compound; system; functional; result
antiferroelectric potassium cyanide; (001) slab, t_film = 10.5 Å; GGA-PBEsol; γ_surf 0.3 J m⁻²
hcp titanium; (10-11) slab, t_film = 15.4 Å; HSE; N(E) within ~0.2 eV of E_F 0.686 states/eV per atom